First-principles data

When CsBaPS4 [Pnma] is calculated with diffusion Monte Carlo on cohesion (with LDA's fixed nodes), the cohesive energy E_coh from diffusion quantum Monte Carlo is 4.00 eV per atom.
When c-BN is calculated with diffusion Monte Carlo on cohesion (with LDA's fixed nodes), the cohesive energy E_coh from diffusion quantum Monte Carlo is 6.84 eV per atom. In the lab, it shows a cohesive energy of 6.7 eV per atom (zincblende).
When Rb2SrCl4 [Pbam] is calculated with diffusion Monte Carlo on cohesion (with LDA's fixed nodes), the cohesive energy E_coh from diffusion quantum Monte Carlo is 3.73 eV per atom.
We ran diffusion Monte Carlo on cohesion (with LDA's fixed nodes) on BaSi₆N₈ [Imm2] and found that its cohesive energy E_coh from diffusion quantum Monte Carlo is 5.91 eV per atom.
We ran diffusion Monte Carlo on cohesion (with LDA's fixed nodes) on barite-type BaBeF₄ and found that its cohesive energy E_coh from diffusion quantum Monte Carlo is 5.34 eV per atom.
We ran diffusion Monte Carlo on cohesion (with LDA's fixed nodes) on antifluorite Rb₂Te and found that its cohesive energy E_coh from diffusion quantum Monte Carlo is 2.55 eV per atom.
When C₆H₆O₈N₄ [P1̄] is calculated with diffusion Monte Carlo on cohesion (with LDA's fixed nodes), the cohesive energy E_coh from diffusion quantum Monte Carlo is 4.41 eV per atom.
We ran diffusion Monte Carlo on cohesion (with LDA's fixed nodes) on NaSi₃BO₈ [P1̄] and found that its cohesive energy E_coh from diffusion quantum Monte Carlo is 6.28 eV per atom.
When Sr3Al2O6 [I4/mmm] is calculated with diffusion Monte Carlo on cohesion (with LDA's fixed nodes), the cohesive energy E_coh from diffusion quantum Monte Carlo is 5.80 eV per atom.
When Na₃AlTe₃ [P2₁/c] is calculated with diffusion Monte Carlo on cohesion (with LDA's fixed nodes), the cohesive energy E_coh from diffusion quantum Monte Carlo is 3.02 eV per atom.
We ran diffusion Monte Carlo on cohesion (with LDA's fixed nodes) on Ba3P2Se8 [P21/c] and found that its cohesive energy E_coh from diffusion quantum Monte Carlo is 3.83 eV per atom.
When AlAsO₄ [I4̄] is calculated with diffusion Monte Carlo on cohesion (with LDA's fixed nodes), the cohesive energy E_coh from diffusion quantum Monte Carlo is 5.18 eV per atom.
When P [C2/m] is calculated with diffusion Monte Carlo on cohesion (with LDA's fixed nodes), the cohesive energy E_coh from diffusion quantum Monte Carlo is 3.21 eV per atom. When P (phase not stated) is measured, the cohesive energy is 3.261 eV per atom (enthalpy of atomization at 298 K).
We ran diffusion Monte Carlo on cohesion (with LDA's fixed nodes) on Mg₂BN₂Br [C2/c] and found that its cohesive energy E_coh from diffusion quantum Monte Carlo is 4.66 eV per atom.
We ran diffusion Monte Carlo on cohesion (with LDA's fixed nodes) on InF3 [R-3c] and found that its cohesive energy E_coh from diffusion quantum Monte Carlo is 4.17 eV per atom. In experiments on it, the cohesive energy is 4.31 eV per atom (heats of formation).
When CaSb₂F₈ [C2] is calculated with diffusion Monte Carlo on cohesion (with LDA's fixed nodes), the cohesive energy E_coh from diffusion quantum Monte Carlo is 4.19 eV per atom.